Calculated properties

- bare Cu(111), full inhibitor layer of pentanenitrile (bound by BuCN → C5H8N* + ½ H2), 1.48 nm² cell, 6.1 molecules per nm²: r2SCAN+rVV10 (remark: the full layer is unfavourable at 200 °C and 100 Pa; this layer may not form) diameter of the widest opening once the most weakly held molecule is removed 1.6 Å, fraction of the surface covered by the molecules' van der Waals spheres 1, diameter of the widest opening 0.0 Å, mean height of the molecules' top atoms above the surface 8.2 Å
- (0001) surface of wurtzite CoO bearing 5.7 bridging OH groups per square nanometre, representing cobalt native oxide, full inhibitor layer of butylphosphonic acid (bound by BuPO3H2 → PC4H10O3* + H*), 1.40 nm² cell, 2.8 molecules per nm²: r2SCAN+rVV10 (remark: some protons have moved; the layer with a gap isn't in its best packing) diameter of the widest opening once the most weakly held molecule is removed 4.4 Å
- β-Si3N4(0001) with 6.0 OH and 6.0 NH per nm², full inhibitor layer of (dimethylamino)trimethylsilane (bound by SiMe3(NMe2) + H* → SiC3H9* + C2H7N), 1.50 nm² cell, 2.0 molecules per nm²: r2SCAN+rVV10 (remark: the slab has a lower form) diameter of the widest opening once the most weakly held molecule is removed 8.0 Å, fraction of the surface covered by the molecules' van der Waals spheres 0.67, diameter of the widest opening 1.6 Å, mean height of the molecules' top atoms above the surface 3.3 Å
- bare W(110), full inhibitor layer of phenylphosphonic acid (bound by PhPO3H2 → PC6H6O3* + ½ H2), 1.48 nm² cell, 2.0 molecules per nm²: r2SCAN+rVV10 diameter of the widest opening once the most weakly held molecule is removed 6.1 Å, fraction of the surface covered by the molecules' van der Waals spheres 0.90, diameter of the widest opening 2.0 Å, mean height of the molecules' top atoms above the surface 4.6 Å